Relaxed structures from a DFT study of the reaction Ru(acac)3* + O* → Ru(acac)2* + CH3C(O)2CHC(CH3)O* on Ru(10-15) precovered with 5.9 O per nm²

They can include metastable forms and reference structures, such as a clean host or a free molecule. Learned potentials proposed many of the starting structures, and made any amorphous part.

A slab (O10Ru100), relaxed in rev-vdW-DF2 with the first 50 atoms held:
110
Lattice="14.2115 0 0 -6.4626 11.9131 0 0 0 27.5" pbc="T T F"
Ru 7.378 0.919 6
Ru 6.086 3.301 6
Ru 4.793 5.684 6
Ru 3.501 8.067 6
Ru 2.208 10.449 6
Ru 0.273 0.148 6.134
Ru -1.02 2.53 6.134
Ru -2.312 4.913 6.134
Ru -3.605 7.296 6.134
Ru -4.897 9.678 6.134
Ru 4.793 1.058 6.803
Ru 3.501 3.441 6.803
Ru 2.208 5.824 6.803
Ru 0.916 8.206 6.803
Ru -0.377 10.589 6.803
Ru 11.899 0.287 6.937
Ru 10.607 2.67 6.937
Ru 9.314 5.053 6.937
Ru 8.022 7.435 6.937
Ru 6.729 9.818 6.937
Ru 2.208 1.198 7.607
Ru 0.916 3.581 7.607
Ru -0.377 5.963 7.607
Ru -1.669 8.346 7.607
Ru -2.962 10.729 7.607
Ru 9.314 0.427 7.741
Ru 8.022 2.81 7.741
Ru 6.729 5.192 7.741
Ru 5.437 7.575 7.741
Ru 4.144 9.957 7.741
Ru -0.377 1.338 8.41
Ru -1.669 3.72 8.41
Ru -2.962 6.103 8.41
Ru -4.254 8.485 8.41
Ru -5.547 10.868 8.41
Ru 6.729 0.567 8.544
Ru 5.437 2.949 8.544
Ru 4.144 5.332 8.544
Ru 2.852 7.714 8.544
Ru 1.559 10.097 8.544
Ru 11.25 1.477 9.214
Ru 9.957 3.86 9.214
Ru 8.665 6.242 9.214
Ru 7.372 8.625 9.214
Ru 6.08 11.008 9.214
Ru 4.144 0.706 9.348
Ru 2.852 3.089 9.348
Ru 1.559 5.471 9.348
Ru 0.267 7.854 9.348
Ru -1.026 10.237 9.348
Ru 8.643 1.608 9.975
Ru 7.391 4.009 10.014
Ru 6.091 6.393 10.011
Ru 4.801 8.771 10.004
Ru 3.514 11.168 10.011
Ru 1.575 0.851 10.109
Ru -1.024 5.595 10.102
Ru -2.315 8 10.129
Ru -3.607 10.368 10.103
Ru 0.281 3.233 10.172
Ru 6.06 1.755 10.807
Ru 4.789 4.146 10.794
Ru 3.485 6.525 10.81
Ru 2.189 8.894 10.806
Ru 0.877 11.274 10.842
Ru 13.157 0.975 10.909
Ru 11.901 3.375 10.919
Ru 10.599 5.739 10.918
Ru 9.304 8.129 10.928
Ru 8.014 10.508 10.896
Ru 3.452 1.844 11.641
Ru 0.912 6.686 11.642
Ru -0.411 9.092 11.594
Ru -1.671 11.413 11.578
Ru 2.146 4.226 11.685
Ru 5.397 10.642 11.739
Ru 10.636 1.104 11.768
Ru 9.281 3.537 11.757
Ru 7.976 5.861 11.765
Ru 6.688 8.248 11.758
Ru -4.236 11.464 12.348
Ru 0.901 1.94 12.37
Ru -0.412 4.399 12.436
Ru -1.787 6.889 12.439
Ru 7.958 1.236 12.507
Ru 6.66 3.669 12.47
Ru 5.47 6.007 12.463
Ru 4.146 8.467 12.515
Ru 2.842 10.807 12.453
Ru -2.996 9.156 12.58
Ru 11.201 4.59 13.145
Ru 9.989 6.888 13.082
Ru 8.642 9.406 13.074
Ru 7.351 11.656 13.095
O 9.589 2.121 13.187
Ru 12.593 2.15 13.158
Ru 4.206 3.712 13.231
Ru 5.439 1.512 13.289
O -0.1 6.18 13.278
Ru 1.727 8.569 13.326
Ru 2.945 6.321 13.394
Ru 0.319 10.962 13.375
O 2.459 4.5 13.762
O -2.659 7.777 14.031
O -3.974 10.291 13.973
O 0.008 1.371 14.108
O -1.474 3.902 14.118
O 3.4 7.935 14.36
O 5.85 0.281 14.59
O 0.901 9.677 14.626
